Formula & Symmetry & Method & Result \\
\hline
monoclinic silicon diphosphate & P2$_1$/c, no. 14 & r²SCAN+rVV10 & bulk modulus 193 GPa \\
rhombohedral Pb$_2$STe & R$\bar{3}$m, no. 166 & r²SCAN+rVV10 & formation energy -0.56 eV per atom \\